Computed values

Calculations on monoclinic ZrO2 (P21/c) alloyed with Sc and W at 6.25% and 3.12% of the metal sites, respectively (stress-free, one quasi-random Zr29Sc2WO64 cell) with PBEsol (remark: not checked against measurements) yield a direction-averaged optical permittivity of 5.36.

Calculations on P42/nmc-phase ZrO2 whose cation sites are 12.5% Y and whose O sites are 3.12% vacant, the vacancies compensating the dopant (clamped to the polar phase's (001) plane at -2% biaxial strain, in its own lowest orientation, one quasi-random Zr28Y4O62 cell) with LDA (remark: not checked against measurements) yield a direction-averaged optical permittivity of 5.41.

Calculations on tetragonal P42/nmc HfO2 with Sc and Mo substituting 6.25% and 3.12% of the cations, respectively (stress-free, one quasi-random Hf29Sc2MoO64 cell) with HSE06 (remark: not checked against measurements; the tetragonal cell is distorted, and is tetragonal only on average) yield a direction-averaged optical permittivity of 4.48.

Calculations on polar orthorhombic (Pca21) Hf0.5Zr0.5O2 with Tb on 6.25% of the cation sites and compensating vacancies on 1.56% of the O sites (stress-free, one quasi-random Hf15Zr15Tb2O63 cell) with r2SCAN (remark: not checked against measurements) yield a direction-averaged optical permittivity of 4.81.

Calculations on tetragonal (P42/nmc) HfO2 with Ca on 3.12% of the cation sites, compensating vacancies on 1.56% of the O sites and uncompensated vacancies on 1.56% of the O sites (stress-free, one quasi-random Hf31CaO62 cell) with r2SCAN+rVV10 (remark: not checked against measurements; the tetragonal cell is distorted, and is tetragonal only on average) yield a direction-averaged optical permittivity of 4.82.

Calculations on P42/nmc-phase Hf0.5Zr0.5O2 with 6.25% Al and 3.12% Ti cation substitution, compensated by vacancies on 1.56% of the O sites (stress-free, one quasi-random Zr15Hf14Al2TiO63 cell) with r2SCAN+rVV10 (remark: not checked against measurements; the tetragonal cell is distorted, and is tetragonal only on average) yield a direction-averaged optical permittivity of 4.82.

With PBEsol, we obtain for polar orthorhombic (Pca21) Hf0.5Zr0.5O2 with Eu on 12.5% of the cation sites and compensating vacancies on 3.12% of the O sites (stress-free, one quasi-random Hf14Zr14Eu4O62 cell) (remark: not checked against measurements) a direction-averaged optical permittivity of 5.17.

With HSE06, we obtain for tetragonal Hf0.5Zr0.5O2:S (P42/nmc), 1.56% anion-site substitution (stress-free, one quasi-random Hf16Zr16O63S cell) (remark: not checked against measurements; the tetragonal cell is distorted, and is tetragonal only on average) a direction-averaged optical permittivity of 4.56.

Calculations on monoclinic (P21/c) ZrO2 with Ca on 3.12% of the cation sites and W on 3.12% of the cation sites (stress-free, one quasi-random Zr30CaWO64 cell) with r2SCAN (remark: not checked against measurements) yield a direction-averaged optical permittivity of 4.88.

Calculations on vacancy-compensated Ho-doped ZrO2 (monoclinic, P21/c) with 6.25% Ho on cation sites and 1.56% vacancies on O sites (stress-free, one quasi-random Zr30Ho2O63 cell) with HSE06 (remark: not checked against measurements) yield a direction-averaged optical permittivity of 4.43.

With HSE06, we obtain for orthorhombic Pca2_1 Hf0.5Zr0.5O2 with Al and Gd on 3.12% and 3.12% of the cation sites and compensating V_O on 1.56% of the O sites (stress-free, one quasi-random Hf15Zr15AlGdO63 cell) (remark: not checked against measurements) a direction-averaged optical permittivity of 4.45.

Calculations on vacancy-compensated, anion-doped Pca2₁ ZrO2 with C on 1.56% of anion sites and 1.56% of O sites empty (stress-free, Zr32CO62 cell) with HSE06 (remark: not checked against measurements) yield a direction-averaged optical permittivity of 4.81.

Calculations on HfO2 (polar orthorhombic, No. 29) doped with Sr and W on 6.25% and 6.25% of the cation sites respectively (stress-free, one quasi-random Hf28Sr2W2O64 cell) with r2SCAN+rVV10 (remark: not checked against measurements) yield a direction-averaged optical permittivity of 4.83.